formula	symmetry	system	functional	remark	result
cubic yttrium oxide	Ia-3	H_i–F_O, energetically preferred configuration in each charge state	DD-r2SCAN	the supercell may bias an open shell's anisotropy; not checked against measurements	P_min (q = -1, EF at VBM), lowest principal value of the elastic dipole tensor Pij (P > 0 for expansion) 3.7 eV; second-largest principal value of the elastic dipole tensor Pij at q = -1 with the Fermi level at the valence band edge (positive sign for expansion) 6.5 eV; largest eigenvalue of the defect force-dipole tensor at charge -1, with the Fermi level at the valence band edge (positive when the defect expands the lattice) 7.4 eV
beta-gallium oxide	C2/m	O_i–Al_Ga, energetically preferred configuration in each charge state	DD-r2SCAN	the supercell may bias an open shell's anisotropy; not checked against measurements	P_min (q = +1, EF at VBM), lowest principal value of the elastic dipole tensor Pij (P > 0 for expansion) 4.7 eV; second-largest principal value of the elastic dipole tensor Pij at q = +1 with the Fermi level at the valence band edge (positive sign for expansion) 6.9 eV; largest eigenvalue of the defect force-dipole tensor at charge +1, with the Fermi level at the valence band edge (positive when the defect expands the lattice) 11.6 eV
diamond-cubic germanium	Fd-3m	V_Ge–Se_Ge, at the energy minimum of the migration path	PBEsol	the same calculation in r2SCAN missed its lab check	P_min (q = -2, EF at VBM), lowest principal value of the elastic dipole tensor Pij (P > 0 for expansion) -7.5 eV; second-largest principal value of the elastic dipole tensor Pij at q = -2 with the Fermi level at the valence band edge (positive sign for expansion) -7.5 eV; largest eigenvalue of the defect force-dipole tensor at charge -2, with the Fermi level at the valence band edge (positive when the defect expands the lattice) -4.2 eV
baddeleyite-type hafnium oxide	-	Mn_Hf center, energetically preferred configuration in each charge state	r2SCAN	the supercell may bias an open shell's anisotropy; not checked against measurements	P_min (q = -2, EF at VBM), lowest principal value of the elastic dipole tensor Pij (P > 0 for expansion) 2.0 eV; second-largest principal value of the elastic dipole tensor Pij at q = -2 with the Fermi level at the valence band edge (positive sign for expansion) 2.6 eV; largest eigenvalue of the defect force-dipole tensor at charge -2, with the Fermi level at the valence band edge (positive when the defect expands the lattice) 10.8 eV
WC-type tantalum nitride	-	Ti_Ta center	r2SCAN	a doubtful electronic state; not checked against measurements	lowest principal value of the force dipole tensor (positive when it dilates the crystal) -5.6 eV; intermediate eigenvalue of the elastic dipole tensor (positive for lattice expansion) -2.8 eV; largest principal value of the elastic dipole tensor (positive for lattice expansion) -2.8 eV
β-silicon nitride	P6_3/m	H_i–Al_Si, energetically preferred configuration in each charge state	DD-r2SCAN	not checked against measurements	lowest eigenvalue of the elastic dipole tensor in charge state 0 (positive for lattice expansion) 8.1 eV; median of the three elastic dipole tensor eigenvalues for the defect with charge 0 (positive when the crystal tends to expand) 11.0 eV; highest principal component of the elastic dipole tensor, P_max (charge state 0, positive for expansion of the host) 11.2 eV
sapphire (alumina)	-	Mg_Al–F_O, energetically preferred configuration in each charge state	DD-r2SCAN	not checked against measurements	lowest eigenvalue of the elastic dipole tensor in charge state 0 (positive for lattice expansion) 5.8 eV; median of the three elastic dipole tensor eigenvalues for the defect with charge 0 (positive when the crystal tends to expand) 7.3 eV; highest principal component of the elastic dipole tensor, P_max (charge state 0, positive for expansion of the host) 10.5 eV
zinc-blende GaAs	F-43m	interstitial O, in its lowest form at each charge	DD-r2SCAN	-	lowest eigenvalue of the elastic dipole tensor in charge state 0 (positive for lattice expansion) 2.5 eV; median of the three elastic dipole tensor eigenvalues for the defect with charge 0 (positive when the crystal tends to expand) 2.7 eV; highest principal component of the elastic dipole tensor, P_max (charge state 0, positive for expansion of the host) 13.3 eV
rutile germanium dioxide	P4_2/mnm	N_O–F_O, energetically preferred configuration in each charge state	DD-r2SCAN	not checked against measurements	lowest eigenvalue of the elastic dipole tensor in charge state 0 (positive for lattice expansion) 1.5 eV; median of the three elastic dipole tensor eigenvalues for the defect with charge 0 (positive when the crystal tends to expand) 6.5 eV; highest principal component of the elastic dipole tensor, P_max (charge state 0, positive for expansion of the host) 9.9 eV
C (carbon)	Fd-3m	Mg_C–B_C, energetically preferred configuration in each charge state	DD-r2SCAN	-	P_min (q = -1, EF at VBM), lowest principal value of the elastic dipole tensor Pij (P > 0 for expansion) 23.8 eV; second-largest principal value of the elastic dipole tensor Pij at q = -1 with the Fermi level at the valence band edge (positive sign for expansion) 37.6 eV; largest eigenvalue of the defect force-dipole tensor at charge -1, with the Fermi level at the valence band edge (positive when the defect expands the lattice) 37.6 eV
diamond cubic silicon	-	Cu_i–Zn_Si, energetically preferred configuration in each charge state	HSE06	-	P_min (q = -1, EF at VBM), lowest principal value of the elastic dipole tensor Pij (P > 0 for expansion) 3.7 eV; second-largest principal value of the elastic dipole tensor Pij at q = -1 with the Fermi level at the valence band edge (positive sign for expansion) 3.7 eV; largest eigenvalue of the defect force-dipole tensor at charge -1, with the Fermi level at the valence band edge (positive when the defect expands the lattice) 6.7 eV
rhombohedral lanthanum aluminate	R-3c	Cu_Al center, energetically preferred configuration in each charge state	HSE06	rough, as the host's stress is far from linear; the supercell may bias an open shell's anisotropy; not checked against measurements	lowest eigenvalue of the elastic dipole tensor in charge state 0 (positive for lattice expansion) 3.4 eV; median of the three elastic dipole tensor eigenvalues for the defect with charge 0 (positive when the crystal tends to expand) 5.0 eV; highest principal component of the elastic dipole tensor, P_max (charge state 0, positive for expansion of the host) 5.0 eV